DFT results

initially clean buckled-dimer Si(100)-p(2×2) with 10.2 Cl atoms added per nm², one impact of a neutral 25 eV Ar atom, incident along the normal, aimed at a point 0.1 Å from the middle of the widest gap between the top atoms, on a line that passes 0.29 Å from Cl 1.1 Å below the top and 0.60 Å from Si 3.0 Å below the top, slab at 0 K, depths below the host's highest atom, negative above it
functional: r2SCAN molecular dynamics
remark: one trajectory, not a mean
projectile kinetic energy at 1.2 fs: 25.01 eV
projectile kinetic energy at 7.1 fs: 24.93 eV
projectile kinetic energy at 13.1 fs: 23.84 eV
projectile kinetic energy at 19.4 fs: 16.99 eV
projectile kinetic energy at 24.2 fs: 7.04 eV
projectile kinetic energy at 34.3 fs: 0.99 eV

gas-phase dissociative electron attachment e⁻ + TaCl3(NEtMe) → TaCl3 + NEtMe⁻
functional: PBE0-D3(BJ)//ωB97X-D3(BJ)
remark: not checked against measurements; a ground state's spin is unsure
reaction threshold energy from thermochemistry at 0 K: 3.33 eV

Ru in place of one Si atom 2.5 Å below the Ni/Si-terminated NiSi(111) surface, axes b < a < c, Ru relaxes off the site
functional: r2SCAN+rVV10 on rescaled rev-vdW-DF2 geometries
remark: the same calculation in rev-vdW-DF2 missed its lab check on pure metals; a whole plane shifted sideways, so it may depend on the slab's size
substitution energy E_sub (Ru on the Si site, elemental solid reference states): 1.85 eV
energy change on moving the impurity to this site from an equivalent site 4.9 Å below the surface: -0.70 eV

AlMe2Cl adsorbed on α-quartz SiO2(10-10) with 7.6 vicinal silanols per nm², molecular adsorbate, areal density 0.76 nm⁻²
functional: r2SCAN+rVV10
remark: this method missed its lab check; counts from the monomer, though the vapour can be largely dimers
E_ads (negative for stable adsorption): -1.43 eV

amorphous Ga-Zn-O with Ga:Zn = 1:5, O atom (bonded to 1 Ga and 3 Zn at 1.94 to 2.00 Å), undefected host, quenched structure no. 2
functional: DFT (r2SCAN)
remark: such values missed their lab check; a learned potential made the glass
¹⁷O QCC (C_Q): -2.79 MHz
ηQ: 0.55

gas-phase dissociation SiMe(OEt)2 → Si(OEt)2 + CH3
functional: PBE0-D3(BJ)//ωB97X-D3(BJ)
remark: not checked against measurements
0 K bond dissociation energy: 1.84 eV

Ru(CH3C(CH2)CH3)Cl(CO)3 adsorbed on Al-terminated RuAl(100)
functional: rev-vdW-DF2
maximum C-O bond length within the adsorbate: 1.30 Å
Ru–Cl bond length in the adsorbate: 2.66 Å

gaseous [InF]2
functional: PBE0-D3(BJ)
electric dipole moment: 0.01 D
highest occupied molecular orbital (HOMO) energy: -6.69 eV
calculated HOMO–LUMO gap: 5.27 eV
zero-point correction: 8.7 kJ mol⁻¹
standard entropy S° at 298 K: 336 J/(mol K)
harmonic vibrational frequency of the most intense IR band: 353 cm-1

reaction 1/2 IrSi(s) + Ir(C2H4)2Cp(g) → 1/2 Ir3Si(s) + 23/4 C(s) + 13/4 CH4(g)
functional: rev-vdW-DF2
remark: this method missed its lab check, putting depositions too far uphill
reaction energy without zero-point or thermal corrections: -5.18 eV
thermodynamic driving force as ΔG of reaction at 200 °C, each gas at 1 bar: -6.49 eV
thermodynamic driving force as ΔG of reaction at 300 °C, each gas at 1 bar: -6.73 eV
thermodynamic driving force as ΔG of reaction at 400 °C, each gas at 1 bar: -6.96 eV

wurtzite ZnO (P63mc), Ga on Zn's site next to a vacancy of Zn, charge -1, atom: O with 1 Ga at 1.81 Å and 2 Zn at 1.92 to 1.93 Å, 1.8 Å from the defect
functional: PBEsol ΔSCF on r2SCAN geometries
remark: such values missed their lab check
O 1s binding energy shift with respect to the pristine bulk: -0.59 eV

N2H4 adsorbed on Mo(110) precovered with 6.2 O per nm², 1.12 nm² cell
functional: rev-vdW-DF2
shortest interfacial N–Mo bond, adsorbate N to surface Mo: 2.31 Å
N–H bond length in the adsorbate: 1.03 Å
intramolecular N–N bond length of the adsorbed species: 1.47 Å

gaseous Ge(OMe), name: methoxogermanium
functional: ωB97M-V without VV10//ωB97X-D3(BJ)
μ: 1.07 D

an interstitial O2 molecule in amorphous In-Ga-Zn oxide (In:Ga:Zn = 1:4:1), at a site beside a void where it rests at charge 0 as a triplet O2 molecule, with O bonded to no metal, and O bonded to no metal
functional: HISS
remark: a learned potential made the glass; not checked against measurements, and a related check on crystals missed; one site in one model
defect correlation energy U_eff: 0.56 eV

bare TiN(100) slab, reaction SiMe2(tBu)(NMe2) → C8H20NSi* + H* (by C-H scission, with the H going to the surface's N; SiMe2(tBu)(NMe2) = (tert-butyl)(dimethylamino)dimethylsilane), A = 1.16 nm² per cell
functional: rev-vdW-DF2//r2SCAN+rVV10
remark: not checked against measurements
reaction energy to the adsorbed products, relative to the separated reactants: 0.11 eV

an isolated pair of neutral Cr and Ba atoms, lowest electronic state found, head-on collision, by centre-of-mass energy
functional: scalar-relativistic LDA
remark: not checked against measurements
apsis of the collision at 1 eV: 1.965 Å
apsis of the collision at 3 eV: 1.803 Å
apsis of the collision at 10 eV: 1.593 Å
apsis of the collision at 30 eV: 1.368 Å
apsis of the collision at 100 eV: 1.095 Å
apsis of the collision at 300 eV: 0.859 Å

substitutional Ir on the Ta site in amorphous Ta36Si14N50, average over sites
functional: DFT (r2SCAN)
remark: not checked against measurements; a learned potential made the glass; some hops end in hardly any well; some hops differ from the host atom's; only 1 site gave a value; sites were chosen for an easy hop of the host's atom
activation energy offset from tantalum self-diffusion by vacancy hopping (migration energy difference minus vacancy binding energy): 0.84 eV

bare Cu(111), reaction HfCp(OMe)3 → C8H13HfO3* + H* (by C-H scission; HfCp(OMe)3 = (cyclopentadienyl)trimethoxohafnium), 0.88 nm² cell
functional: optB88-vdW//r2SCAN+rVV10
remark: not checked against measurements
ΔE, separated reactants → adsorbed products, annealed surface: -0.60 eV

O vacancy holding two H in amorphous In2O3, average over sites
functional: HSE06 + transition-state theory with r2SCAN prefactors
remark: a learned potential made the glass; not checked against measurements; in r2SCAN it would probably ionise first at some sites
log10 k_hop(100 °C) in s⁻¹, minimum-Ea H migration between metal cations, defect charge 0: 3.5
log10 k_hop(250 °C) in s⁻¹, minimum-Ea H migration between metal cations, defect charge 0: 6.2
log10 k_hop(400 °C) in s⁻¹, minimum-Ea H migration between metal cations, defect charge 0: 7.6

Ru (P63/mmc), free-standing 2.99 nm thick (0001) film, 14 atomic layers, with 7.9 O atoms/nm² adsorbed in an ordered layer on the top face
functional: DFT (r2SCAN)
remark: a slightly lower magnetic state may exist
N(EF) per atom of the conductor: 0.884 states/(eV atom)

gas-phase reaction Hf(NEtMe)4 + H2S → Hf(NEtMe)3(SH) + HNEtMe
functional: ωB97M(2)//PBE0-D3(BJ)
remark: not checked against measurements
molar enthalpy of reaction, Δ_rH_m, at 298 K: -43.4 kJ mol⁻¹

a Si vacancy near the interface of SiO2 on Si(110), 1.0 Å into the Si from interface 1, at a site bonded to 1 O + 3 Si, Fermi level at the VBM of Si, against Si
functional: HISS
remark: one site in one model; includes a wider rearrangement of the stack; not checked against measurements
E_form(q = +1): 1.98 eV
E_form(q = 0): 2.38 eV
E_form(q = -1): 3.67 eV
E_form(q = -2): 5.61 eV

hydroxylated monoclinic HfO2(-111) surface (2.3 terminal OH/nm², 2.3 bridging OH/nm²), F atom (bonded to N; one of 3 alike) of intact adsorbed NF3, surface coverage 0.76 nm⁻²
functional: r2SCAN ΔSCF on r2SCAN+rVV10 geometries
remark: its lab check passed, but had no case like this; at best metastable, as a reacted form is lower; less sure, as electrons probably drifted into a level that the hole pulls down
binding energy Eb of the fluorine 1s level with respect to the vacuum level of the surface without adsorbates (calibrated to one measured line): 693.54 eV

gas-phase reaction TiCp(NH2)3 → TiCp(NH2)2 + NH2
functional: a collision-limit estimate on ωB97M-V//PBE0-D3(BJ)
remark: not checked against measurements; unsure, as CCSD(T) disagrees
log10 of the upper limit to the high-pressure-limit rate constant (s⁻¹) at 200 °C: -13.2
log10 of the upper limit to the high-pressure-limit rate constant (s⁻¹) at 300 °C: -7.6
log10 of the upper limit to the high-pressure-limit rate constant (s⁻¹) at 400 °C: -3.7

a-Al2O3 with an OH site density of 7.2 sites/nm², reaction C6H4N3* + H* → benzotriazole at a full inhibitor layer of benzotriazole (bound by benzotriazole + OH* → C6H4N3* + H2O; 3.6 per nm²), A = 1.11 nm² per cell
functional: transition-state theory on rev-vdW-DF2//r2SCAN+rVV10
remark: r2SCAN+rVV10 missed its lab check on layers' densities and losses; one patch of a glass that a learned potential made; other bonds change too; the slab has a lower form
log10(k_rev/s⁻¹) at 250 °C: 11.8
Arrhenius activation energy of the gaseous product's desorption step, 250 °C: 1.35 eV
base-10 logarithm of the product desorption rate constant in s⁻¹ at 250 °C: 4.7

CH3N(ads) → CH3(ads) + N(ads) on IrAl(110) with mixed Al/Ir termination
functional: optB88-vdW//rev-vdW-DF2
remark: the same calculation in rev-vdW-DF2 missed its lab check
Ea from the adsorbed reactant: 1.92 eV

the reaction CH2NH2* → CH2* + NH2* on Si-terminated NbSi2(10-12)
functional: rev-vdW-DF2
stretched C-N bond length in the TS geometry (bond breaking): 2.10 Å
TS imaginary mode frequency with a frozen slab (absolute value): 380 cm-1
net QTAIM charge on the adsorbate in the transition state: -0.86 e
zero-point energy contribution to the forward activation barrier: -0.14 eV

amorphous indium gallium zinc oxide with an atomic ratio of In:Ga:Zn = 3:2:1, In atom (bonded to 5 O; 3.66 Å from the defect) at an O vacancy holding one H (charge -1; as H on metal; the missing O was bonded to 3 In and 1 Ga; nearest metals Ga at 1.6 Å, In at 1.7 Å, In at 2.3 Å, In at 2.5 Å and Ga at 3.7 Å)
functional: DFT (r2SCAN)
remark: not checked against measurements; a learned potential made the glass; it may ionize in a larger cell; metals trap two of the electrons, and in HSE06 such forms are almost never as stable as charge +1; without the cell's charged background, about 0.2 eV higher per unit of positive charge; with the core hole its sign may differ
initial-state In 1s binding energy relative to the average for indium in the defect-free film: 0.13 eV
initial-state ΔBE(In 1s) vs. the same atom without the defect: -0.09 eV

gas-phase dissociative ionization e⁻ + SiMe2(NH2)2 → SiMe(NH2)2 + CH3⁺ + 2 e⁻
functional: PBE0-D3(BJ)//ωB97X-D3(BJ)
remark: not checked against measurements
reaction threshold energy from thermochemistry at 0 K: 13.79 eV

dissociation of adsorbed HCN into adsorbed CN and H on Mo/N-terminated β-Mo2N(001)
functional: RPBE//rev-vdW-DF2
remark: not checked against measurements
ΔrE for separately adsorbed species: -0.16 eV

amorphous Si3N4 with 4.3 NH2 and 4.3 NH per nm², reaction Ru(tmm)(CO)3 → Ru(tmm)(CO)2* + CO (Ru(tmm)(CO)3 = tricarbonyl(trimethylenemethane)ruthenium) at a full inhibitor layer of trichloro(propyl)silane (bound by Si(nPr)Cl3 + H* → SiC3H7Cl2* + HCl; 2.6 per nm²), 1.16 nm² cell, gas at 10 Pa
functional: transition-state theory on optB88-vdW//r2SCAN+rVV10
remark: not checked against measurements; a higher saddle may lie on the way; from a constrained structure, not a true saddle; its edge-sharing tetrahedra may be unusually reactive; one patch of a glass that a learned potential made; the slab has a lower form; with estimated vibrations
Arrhenius parameter Ea for the rate constant from the adsorbed state at 250 °C: 2.43 eV
log10 of the surface reaction rate constant relative to the adsorbed state, k in s⁻¹, T = 250 °C: -9.9
log10(k_rev/s⁻¹) at 250 °C: 6.0
base-10 logarithm of the reactive sticking coefficient, 250 °C: -20.6

aluminum–bismuth neutral-atom pair in isolation, in the lowest electronic state located
functional: scalar-relativistic r2SCAN
E(HOMO) at a distance of 0.25 Å: -2.18 eV
E(HOMO) at a distance of 0.3 Å: -1.57 eV
E(HOMO) at a distance of 0.35 Å: -1.54 eV
E(HOMO) at a distance of 0.4 Å: -1.39 eV
E(HOMO) at a distance of 0.45 Å: -2.56 eV
E(HOMO) at a distance of 0.5 Å: -2.50 eV

Pt(CH2CHCH2)(CH2CHCH)* → Pt(CH2CHCH2)* + CH2CHCH* on Si-terminated PtSi(011) (lattice parameters b < a < c)
functional: harmonic transition-state theory on RPBE//rev-vdW-DF2
remark: the barrier may be far too high, as the path may not begin at the reactant's lowest pose; DFT didn't follow the whole path
log₁₀ of the forward rate constant kf (s⁻¹) at 200 °C: 5.0
log₁₀ of the forward rate constant kf (s⁻¹) at 300 °C: 6.4
log₁₀ of the forward rate constant kf (s⁻¹) at 400 °C: 7.4
log10 of the backward rate constant in site⁻¹ s⁻¹ at 300 °C and unit coverages: 2.1